Calculated properties

Calculations on interstitial H next to interstitial O in HfZrO4 in Pc (polar orthorhombic phase, Hf and Zr in alternate (001) planes, charge 0, spin 1/2, about C1 symmetry) with DFT-HSE06 (remark: this charge is never the stable one) yield a total spin population on the H atoms of 0.00 electrons, a total spin population on the Hf atoms of -0.02 electrons, a total spin population on the O atoms of 1.02 electrons and a total spin population on the Zr atoms of -0.01 electrons.
With DD-PBE0 on HSE06 geometries, we obtain for a pair made of a substitutional P impurity at the Si site and a H interstitial (P<sub>Si</sub>–H<sub>i</sub>) in sinoite (disilicon dinitride oxide) (q = +1, S = 1/2, approximately C1 symmetry) (remark: this charge is never the stable one) a total spin population on the H atoms of 0.86 electrons, a total spin population on the N atoms of 0.09 electrons, a total spin population on the O atoms of 0.05 electrons, a total spin population on the P atoms of 0.00 electrons and a total spin population on the Si atoms of 0.00 electrons.
With r2SCAN on HSE06 geometries, we obtain for a pair made of a Zn vacancy and a H interstitial (V<sub>Zn</sub>–H<sub>i</sub>) in zinc oxide (q = 0, S = 1/2, approximately C1 symmetry) a total spin population on the H atoms of 0.00 electrons, a total spin population on the O atoms of 0.90 electrons and a total spin population on the Zn atoms of 0.10 electrons.
Calculations on a pair made of a Si vacancy and a H interstitial (V<sub>Si</sub>–H<sub>i</sub>) in low quartz (silica) (q = 0, S = 1/2, approximately C1 symmetry) with PBEsol on HSE06 geometries yield a total spin population on the H atoms of 0.00 electrons, a total spin population on the O atoms of 0.99 electrons and a total spin population on the Si atoms of 0.01 electrons.